First-principles data

According to DD-r2SCAN, a Rh-for-Hf substitution in monoclinic HfO2 (P21/c) (M_tot = 1 μ_B at q = 0, M_tot = 0 μ_B at q = -1) (remark: such values missed their lab check) has a vertical emission energy for radiative capture of an electron by the defect in charge state 0 of 3.54 eV and a vertical excitation energy from the defect level to the CBM, initial charge state -1 of 5.20 eV.